Calculated properties

| Crystal | Symmetry | Method | Result |
|---|---|---|---|
| C26H32B2N2P2 | P-1 | r²SCAN+rVV10 | electron effective mass me* at 25° to [1−10] 2.6 m_e; electron effective mass me* at 10° to [110] 4.6 m_e; electron effective mass me* at 13° from the (001) normal 6.6 m_e |
| rhombohedral Rb2CaHf3O8 | R3m, No. 160 | DFT (r2SCAN) | ab-plane effective electron mass 0.54 m_e; electron m* (∥ c) 0.68 m_e |
| triclinic CsSrTiBr6 | P1, No. 1 | r²SCAN+U+rVV10 | electron effective mass me* (7° off the b-axis) 5.2 m_e; electron effective mass along [100] 16 m_e; electron effective mass me* at 7° from the (001) normal 36 m_e |
| Rb2ThI5Br | I4mm | r²SCAN+rVV10 | ab-plane effective electron mass 1.7 m_e; electron m* (∥ c) 9.4 m_e |
| monoclinic C5H11N | P21/c, No. 14 | r²SCAN+rVV10 | electron effective mass at 7° from the c axis 1.1 m_e; electron m* (∥ b) 2.1 m_e; conduction-band effective mass 7° off the bc-plane normal 2.9 m_e |
| rhombohedral SrSnS3 | R-3, No. 148 | r²SCAN+rVV10 | ab-plane effective electron mass 0.65 m_e; electron m* (∥ c) 0.60 m_e |
| Bi3B5O12 | Pnma | r²SCAN+rVV10 | electron m* (∥ b) 0.61 m_e; electron effective mass along [100] 1.1 m_e |
| monoclinic Sr6Pd5O15 | C2, No. 5 | DFT (r2SCAN) | electron effective mass me* at 8° to [10−1] 2.2 m_e; electron m* (∥ b) 4.7 m_e; electron effective mass me* at 14° to [101] 9.0 m_e |